CrMoB$_2$ [Amm2] by LAK (remark: doubtful: it includes the strain energy of another functional's geometry) → ΔE$_{mix}$ vs. Cmcm CrB and Cmcm MoB 30.79 meV atom⁻¹